Computed values

Crystal	Case	Functional	min. B-Mo interatomic distance, d_min [Å]	Bader-analysis charge state of the boron solute (negative = electrons gained) [e]	Expansion normal to the boundary relative to the clean boundary [Å]
B segregated to the Σ3 (111)[1-10] symmetric tilt GB in body-centred cubic Mo	interstitial site, solute coverage 5.82 atoms/nm²	r2SCAN meta-GGA	2.16	-0.87	0.34